TM predicts that In3Te4 (R-3m) (-1.5% uniaxial strain along [0001]) has an electronic density of states near the Fermi level (within about 0.2 eV) of 0.212 states/eV per atom.

DFT-PBEsol gives Sr3Ta2TiO9 (P-3m1, trigonal) (uniaxial strain ∥ [11-20]: -1.6%) an average volume per atom of 13 Å³ per atom.

DFT-PBEsol gives CuZr (Cm, monoclinic) an average volume per atom of 17 Å³ per atom.

PBEsol+DMFT predicts that bcc Ni has a long-time d-shell moment in the paramagnet (maximum over sites) of 0.369 μ_B, a maximum short-time (τ = 0) d-shell moment of 1.039 μ_B and a mass enhancement factor of 2.423.